Crystal & Symmetry & Case & Functional & Remark & Result \\
\hline
(101) Fe₅Ir surface & P4/mmm & 10.7 Å slab & r2SCAN+rVV10 & doubtful: it includes the strain energy of another functional's geometry & surface formation energy 2.95 J/m² \\
Y₂InSn₂ & P4/mbm & - & r2SCAN+D3(BJ)-ATM & doubtful & density of states N(E) averaged over approximately EF ± 0.2 eV 0.555 states/eV per atom \\
CaLa₂CSn & P4/mmm & neutral vacant Sn site, 30-atom simulation cell, with respect to the elemental phases & HSE06 & doubtful: it includes the strain energy of another functional's geometry & energy of formation 3.56 eV \\
Y2Sc4Sn3O2 & I4/mmm & (101) surface, 8.5 Å film & PBEsol & - & ionization potential 2.90 eV \\